Pt12Si3Ge in P-42m was studied in r2SCAN (remark: doubtful: the cell and its end members may not have kept one structure), where its excess enthalpy over a mechanical mixture of I4/mcm Pt3Ge and I4/mcm Pt3Si equals 2.184 meV atom⁻¹.